Compound  Space group  Case  Theory  Remark  γ_surf [J m-2]
spinel CdFe2O4  Fd-3m  (2 1 0)-oriented surface  r²SCAN+U+rVV10  may be polar  1.60
MgAlAsTe  R3m  (01-18)-oriented surface  r²SCAN+rVV10  -  0.59
Dy2Rh3Si5 (dysprosium rhodium silicide)  C2/c  (0 0 1)-oriented surface  r2SCAN meta-GGA  -  1.41
CdSc2S4  Fd-3m  (111) surface  r2SCAN meta-GGA  -  0.84
Lu2Cu2Sn  P4/mbm  (210) surface  r2SCAN meta-GGA  -  1.38
Hf2ZrC2  R-3m  (01-18) surface  r2SCAN meta-GGA  -  1.94
ZnSc4N3 (zinc scandium nitride)  P6_3/mmc  (10-12)-oriented surface  r2SCAN meta-GGA  -  1.60
LuPt2Si2 (lutetium platinum silicide)  I4/mmm  (1 0 3)-oriented surface  r2SCAN meta-GGA  -  1.20
AgHgBr3  Cmc21  (190) surface  r²SCAN+D4  -  0.18
MoAs (molybdenum arsenide)  P-6m2  (10-10)-oriented surface  r²SCAN+rVV10  -  2.15
Y-Ni-In compound YNi2In  Pmma  (0 0 1)-oriented surface, spin-restricted  r2SCAN meta-GGA  -  0.86
Y2Ru2O7  Fd-3m  (211) surface  r2SCAN meta-GGA  may be polar  1.77
Sc5Sn  Cmcm  (310) surface  r2SCAN meta-GGA  -  1.19
Cd3Se2S  Cc  (1 0 1)-oriented surface  r2SCAN meta-GGA  -  0.40
Pb2InI5 (lead indium iodide)  I4/mcm  (0 0 1)-oriented surface  r²SCAN+rVV10  -  0.17
Ta-Tc compound TaTc  Pm-3m  (2 1 0)-oriented surface  r2SCAN meta-GGA  -  3.50
ordered LiCd0.5Zn0.5P  R3m  (01-15)-oriented surface  r2SCAN meta-GGA  -  0.62
Li-Mg-Ag compound LiMg2Ag2  I4/mmm  (1 1 0)-oriented surface  r2SCAN meta-GGA  -  0.85
CaSm2FeS5 (calcium samarium iron sulfide)  I4/mcm  (1 1 1)-oriented surface  r2SCAN meta-GGA  -  0.55
Cs-Hg compound Cs3Hg4  C2/m  (2 0 -1)-oriented surface  r²SCAN+rVV10  -  0.19
Ca-Pd-Cu compound CaPd2Cu3  P6/mmm  (11-21)-oriented surface  r2SCAN meta-GGA  -  1.36
NaCN2H  Pbcm  (1 0 2)-oriented surface  r2SCAN meta-GGA  -  0.25
Sm3Ga5O12 (samarium gallium oxide)  Ia-3d  (1 0 0)-oriented surface  r2SCAN meta-GGA  may be polar  1.65
Y-Ni-Pt compound YNi4Pt  Cmmm  (1 0 0)-oriented surface  r2SCAN meta-GGA  -  2.12
TaMoN2 (tantalum molybdenum nitride)  Pmmn  (0 0 1)-oriented surface  r2SCAN meta-GGA  -  1.65
Er-Mo-Al compound ErMo2Al4  I4/mmm  (3 2 1)-oriented surface  r2SCAN meta-GGA  -  2.00
Nb-W compound Nb3W5  R-3m  (12-32)-oriented surface  r2SCAN meta-GGA  -  3.37
CuTaO3  R-3c  (10-14) surface  r2SCAN meta-GGA  -  0.94
B33 HfPt  -  (0 1 0)-oriented surface  r2SCAN meta-GGA  -  1.85
chalcopyrite CuAlSe2  I-42d  (211) surface  r²SCAN+rVV10  -  0.72
Cu3AsSeS3  Cm  (0 2 1)-oriented surface  r2SCAN meta-GGA  -  0.33
Fe-Pd compound Fe3Pd8  Cmmm  (0 6 1)-oriented surface  r2SCAN meta-GGA  -  1.93